Simulation summary

We ran r2SCAN+rVV10 on isolated Au(ads) on biaxially strained Cu(100) (ε = −3%, compressive) and found that its shortest distance to an Cu atom at the most stable adsorption site is 2.54 Å, its adsorption height at the most stable site, measured from the clean surface's topmost atom is 1.87 Å, its atoms-in-molecules (AIM) charge at the lowest-energy site is -0.38 e and its magnitude of the adatom's Hirshfeld magnetic moment (spin only) at the lowest-energy site is 0.00 μB.